HSE06 ΔSCF on r²SCAN+rVV10 geometries gives a surface Zn atom (bonded to 3 O, and to Cl of the adsorbate; 1.7 Å below the adsorbate-free surface's top heavy atom) beside intact adsorbed GaCl3 on clean surface of InGaZnO4 in the amorphous phase (adsorbate coverage of 0.86 per nm²) (remark: its lab check passed, but had no case like this; one small patch, and a learned potential made the glass; partly dissociated, with a bond stretched by over 18%) a Zn 2p3/2 chemical shift referenced to the substrate's own Zn 2p3/2 line of 0.41 eV.